Simulation summary

Calculations on C2H6Zn in P21/c with B3LYP yield a calculated lowest direct bandgap of 6.008 eV. With r2SCAN meta-GGA, we obtain for LiTiRhPb in F-43m (with the lattice vectors of LiZrRhPb) a calculated lowest direct bandgap of 1.406 eV. Calculations on PTlF<sub>6</sub> in R-3 with optB88-vdW yield a calculated lowest direct bandgap of 6.368 eV. With SevenNet-0+D3(BJ) (machine-learned potential), we obtain for magnesium indium oxide (MgIn<sub>2</sub>O<sub>4</sub>) in Cmce an atomic volume of 12.6 Å³/atom. Calculations on L12 TiCo<sub>3</sub> with TASK (remark: doubtful) yield a calculated VBM–CBM gap of 0.00 eV. Calculations on lithium arsenate (Li<sub>3</sub>AsO<sub>4</sub>) in P-43n with DFT-LDA yield an atomic volume of 9.9 Å³/atom. With AK13, we obtain for Zn3STe2 in Imm2 a calculated lowest direct bandgap of 2.237 eV. With DFT-LDA, we obtain for Nb2IrGa3 in R-3m (remark: doubtful: it includes the strain energy of another functional's geometry) an E<sub>form</sub> of -0.41 eV/atom. With SOGGA11, we obtain for CCl3F3Ge in C2/m (remark: doubtful: it includes the strain energy of another functional's geometry) an E<sub>form</sub> of -1.22 eV/atom. Calculations on Cu2InBS4 in I-4 with evGW0@r2SCAN yield a calculated lowest direct bandgap of 1.992 eV. Calculations on InGa<sub>4</sub>PAs<sub>4</sub> in R3m (external pressure of 4 GPa) with r2SCAN meta-GGA yield a calculated lowest direct bandgap of 0.782 eV. With LDA (VWN), we obtain for HfRh in P4/mmm (with the lattice vectors of TiRh) a DOS within ~0.2 eV of E<sub>F</sub> of 0.840 states/eV per atom and a ⟨v<sub>F</sub>⟩ of 5.236 10⁵ m/s. Calculations on V<sub>2</sub>Fe<sub>2</sub>PtNi<sub>3</sub> in I4mm (with the lattice vectors of Mn<sub>2</sub>Fe<sub>2</sub>PtNi<sub>3</sub>) with PET-OMat-S (machine-learned potential) yield an elastic constant C<sub>44</sub> of 119.7 GPa, a Poisson's ratio ν<sub>H</sub> in the Hill approximation of 0.327, a longitudinal wave speed c<sub>L</sub> in a polycrystal of 5.395 km s⁻¹, a polycrystalline transverse sound velocity of 2.736 km s⁻¹ and a Debye temperature from elastic constants of 394.2 K. With MACE-MPA-0 (machine-learned potential), we obtain for LiHfRhSn in F-43m a B<sub>0</sub> of 144 GPa. With r2SCAN meta-GGA, we obtain for Cs4Ag2PAs in Amm2 (-0.8% biaxial strain in the (100) plane) (remark: doubtful) a CBM effective mass of 0.40 m₀. Calculations on Pt<sub>2</sub>GaSn in Fdd2 with MACE-MPA-0 (machine-learned potential) yield an E<sub>form</sub> of -0.60 eV/atom. With optPBE-vdW, we obtain for C<sub>4</sub>HN<sub>5</sub> in P2<sub>1</sub>/c a CBM effective mass of 2.64 m₀. Calculations on TiSnPt<sub>2</sub>S<sub>8</sub> in P2/m with rVV10 yield a modulus of rigidity (Hill average) of 27.32 GPa, a Young's modulus E in the Hill approximation of 68.93 GPa and a Poisson's ratio ν<sub>H</sub> in the Hill approximation of 0.261. With DFT-LDA, we obtain for Mn<sub>3</sub>CdGe<sub>2</sub> in P6/mmm a lowest zone-center optical phonon frequency (negative if imaginary) of 52.76 cm-1. Calculations on Pd<sub>2</sub>NiSi<sub>4</sub> in R-3m with r2SCAN+rVV10 yield an atomic volume of 14.7 Å³/atom. With rev-vdW-DF2, we obtain for ReWSe<sub>4</sub> in P-3m1 (external pressure of 6 GPa) a DOS within ~0.4 eV of E<sub>F</sub> of 0.506 states/eV per atom. With DFT (PBEsol), we obtain for Pd<sub>2</sub>Pb in P6<sub>3</sub>/mmc ((0001) in-plane biaxial strain of -2%) an atomic volume of 17.1 Å³/atom. With r2SCAN meta-GGA, we obtain for BaPbScTiO<sub>6</sub> in F-43m a spin polarization ratio near the Fermi energy of -89.06 % and a highest spin moment of any atom of 0.181 Bohr magnetons. With r2SCAN-L, we obtain for Ga3PAsSb in P3m1 (P3m1 order with 8% unlike pairs) (remark: doubtful: it includes the strain energy of another functional's geometry) an E<sub>form</sub> of -0.32 eV/atom.